Computed values

compound & symmetry & system & functional & density of electronic states g(E) within roughly 0.4 eV on either side of the Fermi level [states/eV per atom] \\
\hline
Sr4SbTe3 & Pm-3m & neutral Sr vacancy (next to 6 Te), 32-atom cell & HSE12s & 0.798 \\
YCuAl & P-62m & neutral Al vacancy, 27-atom cell & GGA-PBEsol & 0.588 \\
rutile IrO$_2$ & - & - & r2SCAN+SOC & 0.441 \\
Hf$_2$Ge & I4/mcm, tetragonal & Ru$_{Hf}$, 1 out of 16 & HSE & 0.374 \\